crystal  symmetry  functional  remark  top zone-centre optical mode [cm-1]
trigonal GaGeAsSe  P3m1  r2SCAN+rVV10  without LO-TO splitting  317
tetragonal Na$_2$Mn$_2$O$_3$  P4$_3$2$_1$2  r2SCAN+U  without LO-TO splitting  605